DFT results

compound  space group  system  method  result
intermetallic TiIrSn4  P4/nbm, #125  wavelength: 633, thickness: 10  PBEsol  mean absorption cross section per unit volume of a small sphere in water at wavelengths from 400 to 700 nm 8.6 μm² per μm³; mean absorption cross section per unit volume of a small sphere in water at wavelengths from 700 to 1350 nm 5.2 μm² per μm³; avg. imaginary dielectric constant from band-to-band transitions (800–2500 nm) 38.5
KPt2Po3  R-3m, #166  -  r²SCAN+rVV10  mean absorption cross section per unit volume of a small sphere in water at wavelengths from 400 to 700 nm 15.2 μm² per μm³
Ba2Pt4Sb2S  P-3m1, #164  wavelength: 633, thickness: 10  PBEsol  mean absorption cross section per unit volume of a small sphere in water at wavelengths from 400 to 700 nm 22.2 μm² per μm³; mean absorption cross section per unit volume of a small sphere in water at wavelengths from 700 to 1350 nm 7.1 μm² per μm³; avg. imaginary dielectric constant from band-to-band transitions (800–2500 nm) 20.9